First-principles data

formula  symmetry  functional  lowest zone-center optical phonon frequency (negative if imaginary) [cm-1]
intermetallic NaIn2  I4/mmm  DFT (PBEsol)  61.18